PBEsol gives the (100) surface of Ir8Pt [I4/mmm] (16.3 Å film) a work function of 5.07 eV. r2SCAN+rVV10 gives the (10-10) face of ScAl2 [#194] (9.2 Å thick film) a work function of 3.74 eV. HSE06 predicts that the (11-20) face of Be2Zr [#191] (9.5 Å thick film) has a work function of 3.95 eV. HISS+SOC gives the (100) face of PtPb2 [#140] (13.9 Å thick film) a work function of 3.84 eV. HSE06 gives the (11-20) face of ZnInF6 [#148] (5.3 Å thick film) a work function of 11.03 eV. LDA gives the (10-11) face of V7Co6 [#166] (4.0 Å thick film) a work function of 4.52 eV. LDA predicts that a sheet of Si2Te [#63] (1 layer thick) has a work function of 4.20 eV. r2SCAN predicts that the (010) face of Mg2La3Au3Sn [#38] (13.1 Å thick film) has a work function of 3.01 eV. HSE06 predicts that the (100) face of Sn2Si3C2Ge3 [#119] (5.6 Å thick film) (remark: doubtful: the cells may differ in a second way, such as a distortion that only some of them made, so their differences needn't come from the stated change) has a work function of 4.88 eV. SG4 gives a (100) film of Ta7Mo (thickness ≈ 9 Å, indexed as {110} in the underlying cubic cell) a work function of 4.70 eV. optPBE-vdW gives the (110) face of TaNb2Al [#123] (11.9 Å thick film) a work function of 4.84 eV. r2SCAN gives the (110) face of Co3Ga2 [#123] (7.9 Å thick film) (remark: doubtful) a work function of 4.68 eV. HSEsol predicts that the (101) face of W2Cr [#139] (11.6 Å thick film) has a work function of 3.76 eV. HSE06 gives the (100) face of WRh3 [#59] (8.6 Å thick film) a work function of 5.14 eV. PBEsol gives the (11-20) face of FeCo4Ni [#156] (4.9 Å thick film) a work function of 4.49 eV. PBEsol gives a (110) film of LaAgCu (about 8 Å thick (on the ordered crystal's own axes)) a work function of 2.47 eV. PBEsol predicts that the (10-10) surface of MgAu2Ga [P63/mmc] (3.8 Å film) has a work function of 4.29 eV. HSE06 predicts that the (11-20) face of MgLaSc2Pd4 [#166] (4.6 Å thick film) has a work function of 3.10 eV. optB86b-vdW gives the (100) face of La2NTe [#129] (9.4 Å thick film) a work function of 2.75 eV. LDA gives the (101) face of Hf4FeSi [#124] (6.1 Å thick film) a work function of 3.57 eV. LDA gives the (110) face of Co4AgAl5 [#123] (6.0 Å thick film) a work function of 4.91 eV. HSE06 gives the (001) face of SrMgGe3 [#63] (8.1 Å thick film) (remark: doubtful) a work function of 3.95 eV. HSE06 gives the (101) face of Rh4Ni [#87] (9.4 Å thick film) a work function of 4.52 eV. PBEsol predicts that a (10-11) film of AlB2 (about 10 Å thick, with Ti for the outermost Al) has a work function of 4.31 eV.